Computed values

formula & symmetry & method & electron effective mass [electron masses] \\
\hline
U$_{2}$NpN$_{6}$ & C2/m, monoclinic & r2SCAN & 1.60 \\
Cs2PaBr5F & I4mm & r2SCAN+rVV10 & 9.10 \\
Sr$_{4}$Mn$_{3}$O$_{10}$ & I4/mmm, tetragonal & r2SCAN+U & 0.41 \\
CsBiSiS$_{4}$ & P2$_{1}$/c, monoclinic & r2SCAN+rVV10 & 1.10 \\
SrLa$_{2}$O$_{4}$ & Fd-3m, cubic & r2SCAN & 0.53 \\
FrGdS2 & R-3m & r2SCAN+rVV10 & 0.50 \\
LiNp$_{2}$MoO$_{8}$ & Cmmm, orthorhombic & r2SCAN & 1.50 \\
TbScS$_{3}$ & Pnma, orthorhombic & r2SCAN & 1.30 \\